Simulation summary

Q: What does r2SCAN+D3(BJ)-ATM give for Cs2TeI6 [Fm-3m]?
A: The cell volume per atom is 45.3 Å^3/atom.

Task: estimate the N12-SX result for NaRa2O6Br [Fm-3m].
Answer: computed bandgap 2.89 eV

Task: estimate the MACE-MPA-0+D3(BJ) (machine-learned potential) result for AgInSeTe [Cc, monoclinic].
Answer: bulk modulus B 44 GPa

Task: estimate the DFT (PBEsol) result for Ta₂Zr₃ [Fmmm, orthorhombic].
Answer: cell volume per atom 20.1 Å^3/atom

Q: What does DFT (PBEsol) give for CoNiSn₂ [P3̄m1, trigonal]?
A: The ΔHf is -0.19 eV per atom.

Task: estimate the hybrid DFT (HSE06) result for BaSrAsI [R3m, rhombohedral] ((112̄0) biaxial strain, ε∥ = +1.6%, ε⊥ = 0) (remark: without LO-TO splitting).
Answer: maximum zone-center phonon frequency (no LO-TO splitting) 143 cm^-1

Q: What does DFT (r2SCAN) give for InSc [P4/mmm, tetragonal]?
A: The cell volume per atom is 22.3 Å^3/atom.

Task: estimate the DFT-LDA result for alpha-Ti (under uniaxial strain of +0.5% in the [112̄0] direction).
Answer: lowest ω_opt(Γ) (< 0 if imaginary) 100.3 cm^-1

Task: estimate the WC result for scheelite LuNbO₄ [I4₁/a, tetragonal].
Answer: ΔHf -3.37 eV per atom

Q: What does DFT (r2SCAN) give for MgScSn₂ [P4/mmm, tetragonal] (remark: doubtful)?
A: The Fermi-surface average of vF is 6.331 10⁵ m/s.

Task: estimate the PBEsol+DMFT result for WC-type NbN ([112̄0], [0001] shear strain component = +3.6%).
Answer: largest long-lived d-shell local moment in the paramagnetic state 0.044 μ_B, largest instantaneous d-shell moment m_inst 1.568 μ_B and m*/m_band 1.079

Task: estimate the DFT (r2SCAN) result for YSc₂In₂N₅ [Cm, monoclinic] (biaxial ε∥ = +4.5%, (001) plane).
Answer: lattice constant a 11.37 angstrom, b-axis length 3.440 angstrom, c-axis lattice parameter 8.017 angstrom, density 5.983 g cm⁻³, avg. NN distance rNN 2.229 angstrom and shortest Sc–X distance (X in the first shell) 2.168 angstrom

Task: estimate the DFT (r2SCAN) result for BaZrPb₂O₆ [P4mm, tetragonal] (remark: doubtful: two programs disagree under PBEsol).
Answer: hole effective mass (harmonic mean over directions) 0.778 m₀

Task: estimate the DFT (r2SCAN) result for cristobalite-type PNO [I2₁2₁2₁, orthorhombic].
Answer: θD from the mean sound velocity 664.2 K

Q: What does DFT (r2SCAN) give for CdMnCr₄Se₈ [F4̄3m, cubic] (in the unit cell of MgMnCr₄Se₈)?
A: The avg. NN distance rNN is 2.528 angstrom and the avg. NN distance at the Cd site (4 neighbors) is 2.580 angstrom.

Q: What does DFT (r2SCAN) give for GeSi5C5Sn [P3m1] (at 10 GPa)?
A: The cell volume per atom is 12.0 Å^3/atom.

Task: estimate the RPA@r2SCAN result for AgAlSnS4 [I-4].
Answer: ΔHf -0.81 eV per atom

Task: estimate the SCAN+rVV10 result for OsTlOCl₄ [C2/m, monoclinic].
Answer: average DOS within approximately ±0.2 eV of the Fermi level 0.412 states/eV per atom

Q: What does DFT (r2SCAN) give for RhPtNi₂Cu₄ [Fmm2, orthorhombic]?
A: The mean bond length at the Rh site for 12-fold coordination is 2.595 angstrom.

Task: estimate the DFT (PBEsol) result for TiRh₄Zn₂Ge [P4/mmm, tetragonal].
Answer: average DOS within approximately ±0.2 eV of the Fermi level 0.299 states/eV per atom, isotropic shear modulus μ (Hill approximation) 79.21 GPa, Hill-averaged Young's modulus 211.9 GPa, stiffness matrix element C11 332.3 GPa, stiffness matrix element C12 134.4 GPa and stiffness matrix element C13 190.3 GPa

Q: What does DFT (r2SCAN) give for Ge₆SiC [R3m, rhombohedral] (under uniaxial strain of -0.5% in the [0001] direction) (remark: without LO-TO splitting)?
A: The maximum zone-center phonon frequency (no LO-TO splitting) is 746 cm^-1.

Q: What does PET-OMat-S (machine-learned potential) give for K₂HgSiS₄ [I4̄2m, tetragonal] (remark: doubtful: the cell is unstable against strain in DFT)?
A: The stiffness matrix element C11 is 31.53 GPa, the stiffness matrix element C12 is 27.80 GPa, the stiffness matrix element C13 is 20.88 GPa, the stiffness matrix element C33 is 64.69 GPa and the stiffness matrix element C44 is -238.8 GPa.

Q: What does DFT (r2SCAN) give for HfIr₂In [I4/mmm, tetragonal]?
A: The ΔHf is -0.76 eV per atom.

Q: What does r2SCAN+SOC give for TiCuIn [P63/mmc]?
A: The cell volume per atom is 16.5 Å^3/atom.

Task: estimate the r2SCAN+D3(BJ)-ATM result for ordered InP₀.₄As₀.₆ [I4̄m2, tetragonal].
Answer: cell volume per atom 27.1 Å^3/atom

Task: estimate the DFT-LDA result for NaZnCdAlSe₃S [P1, triclinic].
Answer: cell volume per atom 23.9 Å^3/atom

Task: estimate the DFT (r2SCAN) result for LiRuO3 [P21/m].
Answer: lattice constant a 5.410 angstrom, b-axis length 3.009 angstrom, c-axis lattice parameter 7.126 angstrom, density 4.499 g cm⁻³, avg. NN distance rNN 1.877 angstrom and β angle of the conventional unit cell 96.90 °

Q: What does DFT (PBEsol) give for MgPb₃SnS₅ [R3m, rhombohedral] (under uniaxial strain of -2.4% in the [0001] direction)?
A: The energy relative to the unstrained structure is 2.565 meV/atom and the stress along the uniaxial loading direction (positive for tension) is -1.421 GPa.

Q: What does rVV10 give for Mo3S4SeTe [Cm]?
A: The lowest ω_opt(Γ) (< 0 if imaginary) is 91.70 cm^-1.

Task: estimate the hybrid DFT (HSE06) result for Fr₂MoAuI₆ [Fm3̄m, cubic].
Answer: maximum local spin moment 2.627 μ_B

Task: estimate the DFT (r2SCAN) result for PbHfO3 [C2/m].
Answer: ΔHf -2.73 eV per atom

Q: What does DFT (r2SCAN) give for Al₂GaN₃ [R3, rhombohedral]?
A: The density is 4.274 g cm⁻³, the avg. NN distance rNN is 1.897 angstrom, the lattice constant a is 5.422 angstrom, the c-axis lattice parameter is 15.17 angstrom and the avg. NN distance at the N site (4 neighbors) is 1.911 angstrom.